Relaxed structures from a DFT study of CH2CH2OH adsorbed on Mo(110) precovered with 2.7 CH2CHCH2 per nm²

They can include metastable forms and reference structures, such as a clean host or a free molecule. Learned potentials proposed many of the starting structures, and made any amorphous part.

A slab (C11H20Mo64O), relaxed in rev-vdW-DF2 with the first 32 atoms held:
96
Lattice="10.9074 0 0 -3.6358 10.2836 0 0 0 22.5" pbc="T T F"
Mo 0 0 6
Mo 2.727 0 6
Mo 5.454 0 6
Mo 8.181 0 6
Mo -0.909 2.571 6
Mo 1.818 2.571 6
Mo 4.545 2.571 6
Mo 7.272 2.571 6
Mo -1.818 5.142 6
Mo 0.909 5.142 6
Mo 3.636 5.142 6
Mo 6.363 5.142 6
Mo -2.727 7.713 6
Mo 0 7.713 6
Mo 2.727 7.713 6
Mo 5.454 7.713 6
Mo 0.909 1.285 8.226
Mo 3.636 1.285 8.226
Mo 6.363 1.285 8.226
Mo 9.089 1.285 8.226
Mo 0 3.856 8.226
Mo 2.727 3.856 8.226
Mo 5.454 3.856 8.226
Mo 8.181 3.856 8.226
Mo -0.909 6.427 8.226
Mo 1.818 6.427 8.226
Mo 4.545 6.427 8.226
Mo 7.272 6.427 8.226
Mo -1.818 8.998 8.226
Mo 0.909 8.998 8.226
Mo 3.636 8.998 8.226
Mo 6.363 8.998 8.226
Mo 0.933 5.102 10.442
Mo 6.329 5.149 10.444
Mo 8.162 7.714 10.447
Mo 4.544 10.273 10.435
Mo -0.004 0.012 10.487
Mo 2.74 0.003 10.471
Mo 5.459 0.005 10.46
Mo -0.896 2.584 10.451
Mo 1.818 2.556 10.47
Mo 4.524 2.581 10.489
Mo 7.279 2.564 10.482
Mo 9.082 5.141 10.456
Mo 3.629 5.163 10.466
Mo 0.003 7.717 10.48
Mo 2.721 7.713 10.485
Mo 5.444 7.706 10.466
Mo -0.905 6.37 12.549
Mo 3.701 1.238 12.639
Mo 0.944 1.275 12.615
Mo 6.361 1.322 12.649
Mo -0.05 3.827 12.624
Mo 5.463 3.858 12.619
Mo 8.122 3.908 12.582
Mo 7.257 6.471 12.632
Mo 3.657 9.015 12.579
Mo 6.39 9.09 12.619
Mo 2.674 3.895 12.734
Mo 1.764 6.456 12.656
Mo 4.557 6.462 12.658
Mo -1.805 8.951 12.743
Mo 0.891 8.969 12.678
Mo 9.076 1.303 12.751
C 9.226 3.005 14.397
C -2.159 7.219 14.369
C 2.721 2.269 14.482
C 4.198 4.313 14.523
C 7.677 1.042 14.618
H 8.338 3.699 14.64
H 7.719 6.75 14.623
O 3.936 7.787 14.572
C -3.09 9.509 14.556
H 3.635 1.59 14.674
H 5.118 3.648 14.684
C 1.493 7.589 14.668
H 6.764 9.084 14.699
H 6.803 1.746 14.776
H -0.757 3.463 14.829
H -1.385 6.527 14.787
H 0.99 8.604 14.76
C 8.987 1.635 14.887
C 2.947 3.654 14.895
C -2.02 8.586 14.885
H 1.844 1.827 14.985
H 4.361 5.27 15.04
H 7.509 0.095 15.144
H 0.581 0.206 15.051
H 4.76 8.006 15.063
H 0.78 6.903 15.154
C 2.756 7.62 15.486
H 9.652 1.199 15.638
H 2.282 4.117 15.629
H -1.259 8.829 15.631
H 2.912 6.678 16.032
H 2.819 8.469 16.189
